First-principles data

rev-vdW-DF2 predicts that Mo(CH2CHCCH2) on the (110) surface of molybdenum (remark: a bond is so stretched that an adsorbate may be little more than its pieces; some starts fell apart, so it may be short-lived) has a shortest bond from adsorbate Mo to surface Mo of 2.41 Å, a shortest bond from adsorbate C to surface Mo of 2.16 Å, a shortest bond from adsorbate H to surface Mo of 2.04 Å, a longest C-C bond length within the adsorbate of 1.49 Å and a C-H bond length within the adsorbate of 1.16 Å.
rev-vdW-DF2 predicts that MoO(HCl)N* on the Mo/N-terminated β-Mo2N(001) surface (remark: some starts fell apart, so it may be short-lived) has a shortest bond from adsorbate Mo to surface Mo of 2.56 Å, a shortest bond from adsorbate N to surface Mo of 2.10 Å, a shortest bond from adsorbate O to surface Mo of 2.03 Å, a Mo-Cl bond length within the adsorbate of 2.49 Å, a Cl-H bond length within the adsorbate of 1.34 Å and a Mo-N bond length within the adsorbate of 1.81 Å.